First-principles data

LAK ΔSCF on r2SCAN geometries predicts that an In atom (with a share of the trapped electrons; neighbours O at 2.11, 2.15 and 2.17 Å; nearest metal Ga at 2.61 Å; 3.44 Å from the defect) at an O vacancy holding one H (charge -1; as H on metal; the missing O was bonded to 2 Ga and 1 Zn; nearest metals Ga at 1.7 Å, Ga at 1.8 Å, Zn at 3.1 Å, Zn at 3.3 Å and In at 3.4 Å) in amorphous InGaZnO4 of low density (5.24 g/cm³) (remark: not checked against measurements; a learned potential made the glass; metals trap two of the electrons, and in HSE06 such forms are almost never as stable as charge +1; without the cell's charged background, about 0.2 eV higher per unit of positive charge) has an In 3d core-level shift (CLS) from the mean In binding energy in the pristine film of -0.03 eV.